Simulation summary

ωB97X-D3(BJ) gives gaseous InCl2(NEt2)⁺ (doublet, cation of: dichloro(diethylamido)indium) (remark: the ion is at best metastable) an In Hirshfeld charge of 0.71 e, a Hirshfeld (stockholder) charge of each Cl atom of -0.15 e, a net charge on the diethylamido moiety from Hirshfeld population analysis of 0.59 e, a Hirshfeld spin on In of 0.02, a Hirshfeld spin density on each chlorine atom of 0.00 and a Hirshfeld spin on the diethylamide ligand of 0.97.
LAK on r²SCAN geometries gives Si (Fd-3m) doped with 0.463 at.% substitutional Bi (2.3×10²⁰ cm⁻³) (periodic array of neutral dopants, at the undoped r2SCAN lattice, no spin-orbit coupling) (remark: the same calculation in HSE06 missed its lab check) a theoretical band-gap change ΔEg for jellium electron doping of the pure host to the same carrier concentration of -0.001 eV, an electron effective mass from the plasma frequency (undoped host in jellium, same n) of 0.317 m₀ and a Drude plasma frequency of the pristine host with the same electron concentration and a uniform compensating background of 0.999 eV.
optB88-vdW//r²SCAN+rVV10 predicts that the reaction Mo(C6H6)2 → Mo(C6H6)* + C6H6 at a full inhibitor layer of acetic acid (bound by AcOH + OH* → C2H3O2* + H2O; 5.4 per nm²) on a-Al2O3 with an OH site density of 7.2 sites/nm² (1.11 nm² cell) (remark: not checked against measurements; a structure isn't fully relaxed; one patch of a glass that a learned potential made; the reference layer relaxed to a lower form; the separated products may be too high; the slab has a lower form) has an E(separated products) − E(separated reactants) of 2.98 eV.
ωB97M-V//ωB97X-D3(BJ) gives the gas-phase ion-pair process e⁻ + Hf(NCO)2 → Hf(NCO)⁺ + NCO⁻ + e⁻ (remark: not checked against measurements; spin-contaminated) a thermochemical threshold Eth(0 K) of 8.55 eV.
DFT-r2SCAN gives host Zn-O bond close to the interface of an amorphous SiO2 film on amorphous InGaZnO4 (0.6 Å into the amorphous SiO2 from interface 1, total charge 0, reaction: among the atoms of Zn-O + NH3, a step that breaks In-O, In-O, Zn-O, Zn-O, Zn-O, Si-N and N-H and forms In-O, Zn-N, Zn-O, Zn-N and O-H) (remark: one path at one site in one model; may include a change elsewhere in the stack; not checked against measurements) an EIS − E(site⁰) − E(NH3, gas) of -0.69 eV and a relative energy of the final state (zero: separated neutral site and NH3 gas molecule) of 1.66 eV.
HSE06 on r²SCAN+rVV10 geometries predicts that polar orthorhombic (Pca21) Hf0.5Zr0.5O2 with Si on 3.12% of the cation sites (stress-free, one quasi-random Zr16Hf15SiO64 cell, uniform polarization reversal through the tetragonal structure) has a theoretical band gap (at the transition state) of 5.76 eV.
rev-vdW-DF2//r²SCAN+rVV10 gives the reaction Hf(NMe2)4 → C8H23HfN4* + H* (by C-H scission; Hf(NMe2)4 = tetrakis(dimethylamido)hafnium) at a full inhibitor layer of butanal (bound by butanal → C4H7O* + ½ H2; 5.9 per nm²) on Mo(110) (clean surface) (1.54 nm² cell) (remark: not checked against measurements; a higher saddle may lie on the way) an apparent activation energy relative to the separated reactants of 2.83 eV, a barrier height measured from the adsorbed state of 3.35 eV and a change in transition-state energy due to the inhibitor (inhibited − uninhibited, most favorable site on each) of 5.65 eV.
r²SCAN with HSE06 band edges gives the Zr_Al defect in ordered Ga0.125Al0.875N (space group Cm) (an ordered alloy, on the 4b site with 4 N neighbours at a mean 1.89 Å) (remark: a further charge may be stable; this method missed its lab check) a highest stable charge state of 1 e and a minimum stable charge state of 0.00 e.
scalar-relativistic r²SCAN gives the Pd–Pd pair (neutral atoms, isolated) (lowest electronic state found, classical scattering by the repulsive part of the potential, Pd striking Pd at rest, by laboratory energy) (remark: not checked against measurements) a nuclear stopping cross-section εn at an incident energy of 200 eV of 490 eV Å², a nuclear stopping cross-section εn at an incident energy of 600 eV of 952 eV Å², a nuclear stopping cross-section εn at an incident energy of 2000 eV of 1830 eV Å² and a nuclear stopping cross-section εn at an incident energy of 6000 eV of 3050 eV Å².
HISS gives interstitial H near the interface of monoclinic HfO2(001) on amorphous SiO2 (2.3 Å into the monoclinic HfO2 from interface 2, bonded to 1 O at charge +1, bonded to 2 Hf at charge -1) (remark: one site in one model; its depth differs with its charge; the same calculation in HSE06 missed its lab check) a (+1/-1) charge transition level above the VBM of monoclinic HfO2 of 5.00 eV.
RPBE//rev-vdW-DF2 gives HN(CH3)2* → CH3NHCH2* + H* on Ir(111) an ETS − EIS, with the adsorbed reactant as initial state of 0.91 eV and a transition-state energy referenced to the vapor-phase reactant of 0.37 eV.
HSE06-D3//r²SCAN+rVV10 gives BH3 adsorbed on H-terminated Si(100)-(2×1) with one H per dimer atom (coverage 0.85 per nm², intact) (remark: not checked against measurements) an energy of adsorption from half an isolated B2H6 molecule of 0.16 eV.
HSE06-D3(BJ)//r²SCAN+rVV10 gives the etch step (*O)3SiF + CHF3(g) → (*O)2SiF2 + *OCHF2 (CHF3 breaking the Si-O back bond) on OH-functionalized amorphous SiO2 at 4.1 OH/nm² (at the Si that starts bonded to F at 1.58, O at 1.60, O at 1.61 and O at 1.63 Å, whose 1.63 Å bond breaks, 1.45 nm² cell) (remark: r2SCAN+rVV10 missed its lab check on barriers; one patch of a glass that a learned potential made; one site of one small amorphous model; the reference surface relaxed to a lower form; the saddle may be that of another motion; the surface is metastable, as it has a lower form) a barrier height ΔE‡ above the adsorbed pre-reaction complex of 2.52 eV, an ETS (relative to separated reactants) of 2.25 eV, an Ea (reverse) of 3.58 eV and an overall Ea (max. rise from any state to a later state) of 2.52 eV.
scalar-relativistic r²SCAN gives the V + Ta system (two neutral atoms in free space) (lowest electronic state found, relative to the separate atoms) (remark: not checked against measurements) an E_int at R = 0.7 Å of 637.5 eV, an E_int at R = 0.8 Å of 359.9 eV and an E_int at R = 0.9 Å of 206.5 eV.
ωB97X-D3(BJ) gives the transition state of the gas-phase ligand exchange Rh(CH2CHCH2)3 + AlH3 → RhH(CH2CHCH2)2 + AlH2(CH2CHCH2) (singlet path, step 1 of 2) an imag. freq. (abs. value) of 226 cm-1, a Rh···Al separation in the additional bonding contact between the reactants of 3.21 Å, a MBO of the extra Rh–Al bond between the two reactants of 0.13 and a Hirshfeld fragment charge (first reactant) of 0.40 e.
r²SCAN on r²SCAN+rVV10 geometries gives an Al atom (in C3H11AlN; bonded to 2 H and N, and to 3 Cu of the surface) of reacted AlH3(NMe3) (split into C3H11AlN (on Cu) and H (on Cu)) on bare Cu(111) (coverage 1.14 per nm²) (remark: other products may be lower) a ground-state Bader charge of Al of 2.01 e, a q_Bader(Al) with the core hole (hole charge included) of 1.29 e and a core-hole-induced increase in the adsorbate's Bader electron count (overestimates CT) of 1.36.